First-principles data

RuO₂ [P4₂/mnm], interstitial Ar (Arᵢ) diffusion, highest saddle point on the [001] migration path, Ar adjacent to 6 O and 6 Ru / r²SCAN (remark: run without spin, though r2SCAN would give the crystal moments) / shortest argon-oxygen distance: 2.25 Å / shortest argon-ruthenium distance: 2.36 Å / d(Ar–nearest ideal O site): 1.63 Å / Ar jump distance: 0.70 Å